DFT results

We ran HSE06 on r2SCAN+rVV10 geometries on ZrO2 (polar orthorhombic Pca2₁) doped with Ca on 3.12% of the cation sublattice and charge-balanced by vacancies on 1.56% of O sites (film orientation (111), biaxial strain -2%, one Zr31CaO63 SQS, switching path: uniform, via tetragonal) and found that its computed band gap (at the transition state) is 5.24 eV.

We ran HISS on sulfur incorporated on the nitrogen sublattice in beta-silicon nitride (N site with Si coordination number 3 and average bond distance 1.73 Å, supercell moment 0 μB for charge +1, 1 μB for charge 0) (remark: one charge is never the lowest (negative U); one vibration describes it poorly; such barriers missed their lab check, and real ones can be far lower) and found that its classical capture barrier from the configuration-coordinate curves (hole capture at charge 0) is 0.98 eV.

When CNH* dissociation into CN* + H* on ScSi(010) (Sc/Si termination, c < a < b setting) is calculated with RPBE//rev-vdW-DF2 (remark: not checked against measurements; the program warned about an electronic state), the reaction energy (each species adsorbed separately) is -0.81 eV.

We ran HSE06 on Zn on Hf's site in HfZrO4 in Pc (an ordered alloy, in its lowest form at each charge) (remark: a doubtful state; not checked against measurements) and found that its transition level above the valence band top at a hydrostatic volume change of -1.5% (0/-2) is 1.395 eV, its transition level above the valence band top at a hydrostatic volume change of +1.5% (0/-2) is 1.418 eV, its transition level above the valence band top at -2% biaxial strain in the (001) plane (0/-2) is 1.419 eV, its transition level above the valence band top at +2% biaxial strain in the (001) plane (0/-2) is 1.387 eV, its transition level above the valence band top at -1% strain under uniaxial stress along [100] (0/-2) is 1.406 eV and its transition level above the valence band top at +1% strain under uniaxial stress along [100] (0/-2) is 1.403 eV.

We ran optB88-vdW//rev-vdW-DF2 on NH2* on Al-terminated γ-TiAl(110) (slab area 1.37 × 10⁻¹⁴ cm² per cell) (remark: not checked against measurements; the surface itself rearranges; at best metastable in rev-vdW-DF2; lies above a mixture of thinner and denser layers in rev-vdW-DF2; may be far too high, as forms that rebuild the surface were set aside) and found that its mean formation energy per adsorbate (14.6 per nm², against NH3(g) and H2(g)) is -0.49 eV.

We ran scalar-relativistic Hartree-Fock on an isolated pair of neutral Li and Tc atoms (lowest electronic state found, relative to the separate atoms) (remark: not checked against measurements) and found that its interaction energy (0.8 Å apart) is 67.16 eV, its interaction energy (0.9 Å apart) is 42.98 eV, its interaction energy (1 Å apart) is 27.87 eV, its interaction energy (1.1 Å apart) is 18.56 eV, its interaction energy (1.2 Å apart) is 12.91 eV and its interaction energy (1.3 Å apart) is 9.468 eV.

We ran CCSD(T)//ωB97X-D3(BJ) on gaseous SnH3Et (name: ethyltrihydridotin) (remark: not checked against measurements) and found that its vertical ionization energy is 10.05 eV and its adiabatic ionization energy (the cation is in loosely held pieces) is 8.61 eV.

We ran rev-vdW-DF2 on the band of the antisymmetric deformation of CH3 bonded to Si (2 modes per cell) at the reacting site after the step SiH3CH3(g) → SiH2CH3* + H* (at neighbouring atoms of two dimers in one row (bare Si and bare Ge)) on clean Si(001)-2×1 (2.4 nm² cell) (remark: not checked against measurements; the product may have lower forms) and found that its infrared intensity (per cell, field normal to the surface) is 0.0 km/mol.